First-principles data

formula  space group  system  theory  remark  result
Au7Ni2  P-31m  -1.5% uniaxial strain along [1-100]  r²SCAN  -  average lateral strain 0.628 %
Ta6IrRh  Pm-3  -  r²SCAN  -  formation energy from the elements -0.45 eV/atom
Rh3Ni5  I-4m2  -  GGA-PBEsol  -  formation energy from the elements 0.04 eV/atom
monoclinic Na2AgTl3S6  #12  biaxially strained by +0.75% in the (001) plane  HSE  -  atomic volume 21.9 Å3/atom
tetragonal Lu4FeZn3  #123  -  PET-OMat-S (machine-learned potential)  -  elastic constant C44 36.45 GPa; Poisson's ratio (Hill) 0.265; longitudinal acoustic velocity (polycrystalline average) 3.342 km s⁻¹; polycrystalline shear wave velocity 1.889 km s⁻¹; Debye temperature Θ_D from the average sound velocity 229.3 K
monoclinic C11H7N  #4  -  optB86b-vdW  -  calculated electronic band gap 2.66 eV
hexagonal Nb4Cu3  #191  -  WC  -  DOS within ~0.2 eV of E_F 0.915 states/eV per atom
cubic Zr4Ni5Au3Sn4  #215  -  LDA  doubtful  DOS within ~0.4 eV of E_F 0.401 states/eV per atom
MgCd3S4  I-42m  -  HSE  -  calculated minimum direct band gap 2.672 eV
triclinic C7H6FN3O4S2  #1  -  B1WC  -  calculated minimum direct band gap 4.740 eV
tetragonal PrAgAl3  #107  -  GGA-PBEsol  doubtful  DOS within ~0.2 eV of E_F 1.782 states/eV per atom
orthorhombic Ga7N3P3As  #44  -  PET-OMAD-S (machine-learned potential)  -  modulus of rigidity (Hill average) 55.41 GPa; E_Hill 141.8 GPa; Poisson's ratio (Hill) 0.279; empirically predicted hardness H_V 8.367 GPa; longitudinal acoustic velocity (polycrystalline average) 5.951 km s⁻¹; polycrystalline shear wave velocity 3.293 km s⁻¹
hexagonal MgTiTe2  #194  -  PET-OMat-S (machine-learned potential)  -  modulus of rigidity (Hill average) 32.08 GPa; E_Hill 81.38 GPa; elastic constant C11 91.34 GPa; elastic constant C12 31.00 GPa; elastic constant C13 45.47 GPa; elastic constant C33 106.5 GPa
orthorhombic Ta5Nb4  #69  -  PET-OMAD-S (machine-learned potential)  -  modulus of rigidity (Hill average) 23.21 GPa; E_Hill 66.45 GPa; Poisson's ratio (Hill) 0.432; longitudinal acoustic velocity (polycrystalline average) 3.801 km s⁻¹; polycrystalline shear wave velocity 1.318 km s⁻¹; Debye temperature Θ_D from the average sound velocity 171.4 K
tetragonal Be4ZnTe5  #119  -  SCAN0  -  calculated electronic band gap 3.45 eV
La2Ni4Sb2CN  C2/m  +1.5% uniaxial strain along [010], other dimensions held  r²SCAN+SOC  -  calculated electronic band gap 0.00 eV
B2 rhodium aluminide  #221  biaxially strained by -2% in the (110) plane  AM05  -  DOS within ~0.2 eV of E_F 0.301 states/eV per atom; avg. Fermi velocity v_F 5.286 10⁵ m/s
PtNb2Te6  C2/m  -  PET-MAD-S 1.6 (machine-learned potential)  doubtful: it includes the strain energy of another functional's geometry  formation energy from the elements -0.50 eV/atom
triclinic gallium trichloride (GaCl3)  #2  pressurized to 8 GPa  DSH  -  calculated electronic band gap 5.78 eV
GaTlF6  R-3  -  r²SCAN  -  electron band mass 0.57 m₀
triclinic C4H5BrAtN3  #2  -  HSE06+D3  -  calculated minimum direct band gap 2.740 eV
RbZn2Br5  C2  on the lattice of RbZn2I5  WC  doubtful  hole eff. mass (directional harmonic avg.) 2.598 m₀
triclinic C12H4Br4Se2S4  #2  -  HSE  -  calculated electronic band gap 0.21 eV
monoclinic Hg3Pb2S2Te3  #8  fixed Cd2Hg3S2Te3 cell  GGA-PBEsol  doubtful: the gap is so narrow that the bands may be inverted  electron band mass 0.17 m₀